Simulation summary

Crystal & System & Functional & Upward displacement of the AlBr after 23.44 fs [angstrom] & Upward displacement of the AlBr after 50.71 fs [angstrom] & Upward displacement of the AlBr after 81.88 fs [angstrom] & Upward displacement of the AlBr after 120.84 fs [angstrom] & Upward displacement of the AlBr after 167.59 fs [angstrom] & Upward displacement of the AlBr after 233.82 fs [angstrom] \\
\hline
initially bare Al(110), then modified (added Br: 2.2 per nm²) & recoil ejection of AlBr from the surface, kick along the outward normal to the group AlBr as a whole, which has 7 Al-Al bonds to the surface and whose Al lies 2.31 Å below the highest atom, 0.90 nm² cell at 0 K, one trajectory after a recoil of 2.786 eV & r2SCAN molecular dynamics & 0.51 & 1.04 & 1.54 & 2.04 & 2.51 & 3.02 \\